Computed values

| formula | symmetry | system | functional | remark | ²⁷Al isotropic hyperfine coupling constant [MHz] | ²⁷Al anisotropic hyperfine constant b (A∥ = a + 2b) [MHz] |
|---|---|---|---|---|---|---|
| θ-Al2O3 | C2/m | Hf on Al's site next to a vacancy of Al, charge -1, spin 1/2, on the Al site with 4 O at a mean 1.77 Å and the Al site with 6 O at a mean 1.93 Å, about Cs symmetry, nucleus: Al with 6 O at 1.84 to 1.97 Å, part of the defect, 3.48 Å from the atom with the most spin | PBEsol on HSE06 geometries | the isotropic part lacks core polarization | -1.59 | 0.37 |
| wurtzite AlN | - | Be-Zn pair (Be_Al–Zn_Al), charge +1, spin 3/2, about Cs symmetry, nucleus: Al with 4 N at 1.87 to 1.90 Å, 1.89 Å from the atom with the most spin, mean of 2 alike | r²SCAN on HSE06 geometries | a lower, rearranged state exists; a state with opposed spins is lower; the ground state is unsure; the isotropic part lacks core polarization | -9.13 | 0.29 |